DFT results

Calculations on the (11-20) surface plane of wurtzite magnesium telluride (P6_3mc) (slab thickness = 4.6 Å) with LDA yield an electron affinity of 3.04 eV.
Calculations on the (0001) surface plane of A-type yttria (P-3m1) (slab thickness = 17.7 Å) with WC yield an electron affinity of 2.08 eV. As measured, Y2O3 (Ia-3) has an electron affinity of 1.84 eV.
Calculations on the (010) surface plane of orthorhombic Cd3SeTe2 (Imm2) (slab thickness = 20.2 Å) with LAK yield an electron affinity of 4.10 eV.
Calculations on the (11-20) surface plane of rhombohedral NaAgClBr (R3m) (slab thickness = 6.2 Å) with HSE06 yield an electron affinity of 2.62 eV.